Simulation summary

Task: estimate the r2SCAN+rVV10 result for Ba₂Cu₂USe₆ (C2/m, no. 12).
Answer: ΔH_f -1.3 eV/atom

Q: What does r2SCAN give for La₃Ir₃Ga₈ (Immm, no. 71)?
A: The ΔH_f is -0.7 eV/atom.

Task: estimate the r2SCAN result for Hf₅Ir₃ (P6₃/mcm, no. 193).
Answer: ΔH_f -0.9 eV/atom

Task: estimate the r2SCAN result for ZrTi₃Se₆ (R3̄, no. 148).
Answer: ΔH_f -1.4 eV/atom